First-principles data

Mo1 O6 V2 (P-31m), on the lattice of Ta2MoO6 by revTPSS => net spin moment 0.44 μB per atom
Al3 Co1 Mn2 (P4/mmm), +3% biaxial strain in the (001) plane by LDA => net spin moment 0.57 μB per atom
Be12 V1 (I4/mmm) by WC => net spin moment 0.03 μB per atom
B2 Ir3 Pu1 (P6/mmm) by PBEsol+SOC => net spin moment 0.80 μB per atom
F6 In1 Mn1 V1 (P312) by PBEsol+SOC => net spin moment 0.78 μB per atom
MnC4N6 (P42/mnm) by HSE06 (remark: not the ground state) => net spin moment 0.45 μB per atom
Heusler NbCo2Al (Fm-3m), at 2 GPa by GAM => net spin moment 0.50 μB per atom [experiment: NbCo2Al (Fm-3m) at ambient pressure: saturation moment per atom 0.338 μB (at 4.2 or 5 K)]
Fe1 O6 Pb2 Ta1 (P4/mmm), -2.4% biaxial strain in the (110) plane by LDA+U (remark: not the ground state) => net spin moment 0.50 μB per atom
Co4 Hf1 In4 Pt4 Zr3 (P-43m) by r2SCAN => net spin moment 0.49 μB per atom
AgFeRh4Al2 (P4/mmm) by r2SCAN => net spin moment 0.60 μB per atom
Ca3NiMnO6 (R-3c), -1.2% biaxial strain in the (11-20) plane by TASK (remark: not the ground state) => net spin moment 0.45 μB per atom
Co3 Ni4 Pt1 (P4/mmm) by r2SCAN => net spin moment 1.09 μB per atom
Mn1 S1 (P63/mmc) by HSE06 (remark: not the ground state) => net spin moment 2.08 μB per atom
Cs2KCoF6 (Fm-3m) by MN15-L => net spin moment 0.00 μB per atom
Co16 Fe1 Ru1 (C2/m) by r2SCAN+rVV10 => net spin moment 1.88 μB per atom
Cu1 Mn4 Sc5 (P4/mmm) by PBEsol+SOC => net spin moment 0.75 μB per atom